First-principles data

Compound, Case, Functional, Remark, Result
unsupported 6-cation-layer HfO2 (010) slab cleaved from the antipolar Pbca phase, "top and bottom surfaces each with 5 H2O added per 50 Å², Miller indices of the 10.0 × 5.2 × 5.0 Å cell", r2SCAN+rVV10, not checked against measurements, "layer-resolved ECoN averaged over both slab faces, cation layer 1 from the surface 6.9; layer-resolved ECoN averaged over both slab faces, cation layer 2 from the surface 6.9; layer-resolved ECoN averaged over both slab faces, cation layer 3 from the surface 6.9"
"substrate-free ZrO2 film 2 cation layers thick, cut parallel to the (001) plane of the tetragonal P42/nmc crystal", "indexed using lattice constants 3.6 × 3.6 × 5.2 Å, uncoated, variable-cell relaxation in plane, as-cut area basis", r2SCAN+rVV10, not checked against measurements, "layer-resolved ECoN averaged over both slab faces, cation layer 1 from the surface 4.9"
M-phase (P21/c) Hf0.5Zr0.5O2 (110) film with 8 layers of metal ions and vacuum on both sides, "alternating Hf and Zr planes, bare surfaces", r2SCAN+rVV10, not checked against measurements, "effective CN in cation plane 1, counted from the surface of higher vacuum energy 5.3; effective CN in cation plane 2, counted from the surface of higher vacuum energy 6.5; effective CN in cation plane 3, counted from the surface of higher vacuum energy 6.7; effective CN in cation plane 4, counted from the surface of higher vacuum energy 6.7; effective CN in cation plane 5, counted from the surface of higher vacuum energy 6.7; effective CN in cation plane 6, counted from the surface of higher vacuum energy 6.7"
a free-standing (0001) film of 5 cation layers cut from wurtzite (P63mc) GaN, bare, r2SCAN+rVV10, not checked against measurements; it may have no barrier to the lower form; only metastable, CN_eff (cation layer 1 from the polarization's positive face) 3.0; CN_eff (cation layer 2 from the polarization's positive face) 3.9; CN_eff (cation layer 3 from the polarization's positive face) 3.9; CN_eff (cation layer 4 from the polarization's positive face) 3.9; CN_eff (cation layer 5 from the polarization's positive face) 3.7
I41/amd TiO2 (anatase) as a freestanding (101) slab 6 cation layers thick, adsorbate-free, r2SCAN+rVV10, not checked against measurements, "layer-resolved ECoN averaged over both slab faces, cation layer 1 from the surface 5.1; layer-resolved ECoN averaged over both slab faces, cation layer 2 from the surface 5.9; layer-resolved ECoN averaged over both slab faces, cation layer 3 from the surface 6.0"